Calculated properties

| crystal | case | theory | remark | attacked germanium to leaving germanium distance [Å] | distance of the molecule's oxygen atom from the attacked germanium atom [Å] | O(molecule)–H(transferred) distance [Å] | Ge···H distance (leaving atom to transferred atom) [Å] |
|---|---|---|---|---|---|---|---|
| GeSe with an amorphous structure | reaction Ge-Ge + H2O → Ge-OH + H-Ge of one molecule with one Ge-Ge bond, typical 2.56 Å Ge–Ge bond, attacked Ge bonded to 1 Se and 2 Ge, leaving Ge to 1 Se and 3 Ge at angles 98°, 128°, 132° to the bond, in the product | r2SCAN+rVV10 | a learned potential made the glass; the attacked bond doesn't fully break | 2.42 | 1.80 | 3.16 | 1.58 |